Calculated properties

Within DFT-r2SCAN, dolerophanite (copper(II) oxysulfate) is found to have a cohesive energy of 4.18 eV per atom.

Heusler alloy TiRu2Ge was studied in r²SCAN+rVV10, where its cohesive energy equals 6.37 eV per atom.

Within DFT-r2SCAN, B1 thorium(IV) carbide is found to have a cohesive energy of 7.19 eV per atom. Experimentally, it has a cohesive energy of 1435 kJ/mol (heats of formation).

cubic silver orthomolybdate was studied in r²SCAN+rVV10, where its cohesive energy equals 4.72 eV per atom.

full-Heusler SnTiPd2 was studied in DFT-r2SCAN, where its cohesive energy equals 4.64 eV per atom.

Within AFQMC, magnesium tetraboride (space group No. 62) (at the r²SCAN equilibrium geometry) is found to have a cohesive energy of 5.25 eV per atom.

modified-fluorite ruthenium oxide was studied in r²SCAN+rVV10, where its cohesive energy equals 5.31 eV per atom. Experimentally, RuO2 (P42/mnm) has a cohesive energy of 5.02 eV per atom (heats of formation).

RbSc(SeO3)2 (space group P63mc) was studied in DFT-r2SCAN, where its cohesive energy equals 4.56 eV per atom.

rhombohedral BiFeO3 (space group R3c) was studied in DFT-r2SCAN, where its cohesive energy equals 4.55 eV per atom.

thallium lead triiodide (space group No. 63) was studied in r²SCAN+rVV10, where its cohesive energy equals 2.70 eV per atom.

Within DFT-r2SCAN, W5B21 (space group P63/m) is found to have a cohesive energy of 6.76 eV per atom.

Within AFQMC, α-lithium metaborate (at the r²SCAN equilibrium geometry) is found to have a cohesive energy of 5.88 eV per atom.

Within RPA, CuAl2O4 (space group Fd-3m) (on the r2SCAN structure) is found to have a cohesive energy of 5.38 eV per atom.

spinel Sc2CdS4 was studied in r²SCAN+rVV10, where its cohesive energy equals 4.98 eV per atom.

Within DFT-r2SCAN, MgFe2O4 (space group Imma) is found to have a cohesive energy of 5.27 eV per atom.

rock-salt AgCl (space group Fm-3m) (on the r2SCAN structure) was studied in diffusion Monte Carlo, where its cohesive energy equals 2.64 eV per atom. When it is measured, the cohesive energy is 533.3 kJ/mol (298 K).

Within DFT-r2SCAN, rutile tin(IV) oxide (space group No. 136) is found to have a cohesive energy of 4.85 eV per atom. In experiments on it, the cohesive energy is 1381.1 kJ/mol (standard enthalpy of atomisation at 298 K).

Within DFT-r2SCAN, NaCrSi2O6 (space group C2/c) is found to have a cohesive energy of 5.85 eV per atom.

Within DFT-r2SCAN, Heusler SnMnNi2 is found to have a cohesive energy of 4.19 eV per atom.

Be4Si2O7(OH)2 (space group Cmc21) was studied in DFT-r2SCAN, where its cohesive energy equals 5.87 eV per atom.

pyrochlore ytterbium dititanate was studied in r²SCAN+rVV10, where its cohesive energy equals 6.63 eV per atom.

YPtSb (space group F-43m) was studied in r²SCAN+rVV10, where its cohesive energy equals 5.76 eV per atom.

orthorhombic barium diiodide was studied in DFT-r2SCAN, where its cohesive energy equals 3.61 eV per atom. When it is measured, the cohesive energy is 237 kcal/mol.

Mg2EuSb2 (space group No. 164) was studied in r²SCAN+rVV10, where its cohesive energy equals 3.23 eV per atom.

monoclinic WO2 (space group P21/c) was studied in r²SCAN+rVV10, where its cohesive energy equals 6.84 eV per atom. Experimentally, it has a cohesive energy of 6.6854 eV per atom (monoclinic, 0 K).

ordoñezite (zinc antimonate) was studied in DFT-r2SCAN, where its cohesive energy equals 4.19 eV per atom.

Within DFT-r2SCAN, Pb7O7BBr3 (space group No. 15) is found to have a cohesive energy of 4.21 eV per atom.

Within r²SCAN+rVV10, lithium trivanadate (space group No. 11) is found to have a cohesive energy of 5.81 eV per atom.

iridium trisilicide (space group No. 186) was studied in DFT-r2SCAN, where its cohesive energy equals 5.18 eV per atom.

Within r²SCAN+rVV10, CrB-type niobium monoboride (space group No. 63) is found to have a cohesive energy of 7.40 eV per atom.

alpha-quartz-type GaAsO4 (space group P3121) was studied in DFT-r2SCAN, where its cohesive energy equals 4.50 eV per atom.

Heusler SnTiCo2 (space group No. 225) was studied in DFT-r2SCAN, where its cohesive energy equals 4.72 eV per atom.